DFT results

With DD-PBE0 on HSE06 geometries, we obtain for a N-for-O substitution next to a N-for-O substitution in c-indium oxide (charge +3, spin 1/2, about C1 symmetry, nucleus: In with 5 O at 2.09 to 2.20 Å and 1 N at 2.45 Å, 3.25 Å from the atom with the most spin) (remark: the isotropic part lacks core polarization) an isotropic part of the ¹¹⁵In hyperfine interaction of 153 MHz and a ¹¹⁵In dipolar hyperfine coupling T (A∥ = A$_{iso}$ + 2T) of 17.1 MHz.
Calculations on an Al-for-Ga substitution next to an O self-interstitial in IGZO (space group P2/m, #10) (Ga and Zn ordered in rows, charge +1, spin 1/2, about Cs symmetry, nucleus: In with 6 O at 2.09 to 2.27 Å, 3.01 Å from the atom with the most spin, mean of 2 alike) with HSE06 (remark: the isotropic part lacks core polarization) yield an isotropic part of the ¹¹⁵In hyperfine interaction of -70.2 MHz and a ¹¹⁵In dipolar hyperfine coupling T (A∥ = A$_{iso}$ + 2T) of 6.24 MHz.